MgCo2Ge (P4/mmm, no. 123) by GGA-PBEsol => net magnetization 0.03 μB per atom
CaMg2Ir (Cmcm, no. 63), +1% biaxial strain parallel to (001) by HSE06 => theoretical energy gap 0.00 eV
V2CrN (P63/mmc, no. 194), at the lattice parameters of Ti2CrN by optPBE-vdW => net magnetization 0.47 μB per atom
TaSi3C4 (Amm2, no. 38) by GFN1-xTB (tight binding) => volume per atom 11.9 Å³ per atom
PbSi6CGe6 (R3m, no. 160) by r²SCAN (remark: doubtful) => density of states within about 0.4 eV of the Fermi energy 0.111 states/eV per atom
GeSi3 (Pmmn, no. 59) by r²SCAN => lattice constant a 3.884 Å, b-axis length 7.765 Å, lattice constant c 5.488 Å, ρ 3.148 g/cm3, nearest-neighbor distance averaged over all atoms 2.361 Å
MgCdZnSe2S (P1, no. 1), ordered P1 structure with 50% unlike-atom pairs by r²SCAN => total energy with respect to the C2-ordered phase -0.135 meV per atom
In3GaPSb3 (Pm) by HSE12s => theoretical energy gap 0.31 eV
Mo3PtS7Te (Pm, no. 6), +2.4% axial strain along [100] at fixed cross-section by OFR2 => theoretical energy gap 0.00 eV
cinnabar (mercury(II) sulfide), +3% shear, axes [1-100] and [11-20] by PET-MAD-S 1.6+D3(BJ) (machine-learned potential) => strain energy 0.957 meV per atom, shear stress 0.440 GPa
Ag5Au3 (Amm2, no. 38) by EAM (force field) => G_H 31.60 GPa, Hill-averaged Young's modulus 86.82 GPa, Poisson's ratio ν_H in the Hill approximation 0.374, isotropic aggregate V_P 3.362 km s⁻¹, transverse wave speed c_T in a polycrystalline solid 1.510 km s⁻¹, Debye temperature from elastic wave velocities 197.5 K
Pd2In (C2/m, no. 12) by HISS => volume per atom 16.4 Å³ per atom
GaAl3SbAs3 (P3m1, no. 156), +2.4% biaxial strain parallel to (0001) by HSE06 => theoretical smallest direct gap 0.529 eV, strain energy 12.97 meV per atom, average in-plane stress (σ_xx + σ_yy)/2 (tensile > 0) 3.425 GPa
CsRbMgPb (Ama2, no. 40), at the lattice parameters of CsKMgPb by r²SCAN => nearest-neighbor distance averaged over all atoms 3.388 Å, average nearest-neighbor distance at the 15-coordinate Rb site 4.291 Å
Hf2Zr2Al3 (P6/mmm, no. 191) by r²SCAN => E_f -0.47 eV atom⁻¹
Mn4Co5 (I4/mmm, no. 139), +3.6% uniaxial strain parallel to [100] by optPBE-vdW => density of states within about 0.2 eV of the Fermi energy 0.963 states/eV per atom, spin polarization ratio near the Fermi energy 14.56 %, largest local magnetic moment (spin contribution) 3.062 μB